Calculated properties

Calculations on TeSe3O (P1) (+4.5% uniaxial strain along [010], other dimensions held) with B3PW91 yield a calculated lowest direct bandgap of 2.293 eV.

Calculations on Sn2Mg3S4Se (R3m, rhombohedral) with HSE06 hybrid DFT yield a calculated bandgap energy of 0.7 eV.